crystal & system & functional & remark & Co 2p3/2 binding energy shift relative to the substrate peak [eV] \\
\hline
bare Co(0001) & surface Co atom (bonded to 9 Co, and to Hf of the adsorbate; 0.2 Å below the adsorbate-free surface's top heavy atom) beside intact adsorbed HfI4, coverage 1.19 per nm² & RPBE ΔSCF on r2SCAN+rVV10 geometries & its lab check passed, but had no case like this; about the mean of a spin-split line & 0.07 \\